Calculated properties

At the r²SCAN+rVV10 level, Ag2BaGeSeS3 (P1, triclinic) shows an elastic stiffness constant C44 of 18.6 GPa, an elastic stiffness constant C55 of 17.3 GPa, an elastic stiffness constant C66 of 21.1 GPa, an elastic stiffness constant C14 of -5.1 GPa, an elastic stiffness constant C15 of 7.1 GPa and an elastic stiffness constant C16 of -9.0 GPa.